| formula | symmetry | case | method | remark | DOS within ~0.4 eV of EF [states/eV per atom] |
|---|---|---|---|---|---|
| Ru2CoNiAl4 | R-3m | Mn substituting for Ru, 1 in 8 | PBE | - | 0.338 |
| L12-ordered Cu3Ag | - | - | LDA | - | 0.302 |
| WMoN2 | P3m1 | neutral W vacancy (site 1 of 2), 32-atom cell | revTPSS | - | 0.363 |
| LuTe2 | P4/nmm | neutral Lu-site vacancy, cell size N_atoms = 24 | PBEsol | doubtful | 0.367 |